crystal, space group, system, theory, remark, ¹⁷⁷Hf Fermi contact hyperfine interaction [MHz], ¹⁷⁷Hf anisotropic hyperfine parameter b (A∥ = a + 2b) [MHz]
HZO (HfZrO4), Pc, "point defect N_O, polar orthorhombic phase, Hf and Zr in alternate (001) planes, charge +2, spin 1/2, on the O site with 2 Hf and 1 Zr at a mean 2.11 Å, about C1 symmetry, nucleus: Hf with 6 O at 1.99 to 2.29 Å and 1 N at 2.10 Å, 2.1 Å from the atom with the most spin", PBEsol on HSE06 geometries, the isotropic part lacks core polarization, -13.8, 2.19
monoclinic hafnium oxide, -, "point defect W_Hf, charge -2, spin 1, about C1 symmetry, nucleus: Hf with 7 O at 2.01 to 2.27 Å, 3.19 Å from the atom with the most spin", DD-PBE0 on HSE06 geometries, hardly checked against measurements for such a metal; this charge is never the stable one; the isotropic part lacks core polarization, 10.8, 0.28